{"formula": "hydroxylated m-HfO2(-111) (2.3 terminal OH and 2.3 μ-OH per nm²)", "case": "band of the symmetric Hf-O stretch of OH bonded to two Hf (mixed with the bend of OH bonded to two Hf; Hf-O stretch of OH bonded to two Hf; 2 modes per cell) at the reacting site before the step O-H* + O-HfCl3* → (O)2HfCl2* + HCl (earlier: HfCl4 binds at O-H and loses Cl as HCl), cell area 1.3 nm²", "xc": "r2SCAN+rVV10", "remark": "such values missed their lab check in r2SCAN+rVV10; less sure, as it couples to atoms that were held", "intensity-weighted average harmonic wavenumber [1/cm]": 490, "ν̃_harm with H replaced by ²H [1/cm]": 442}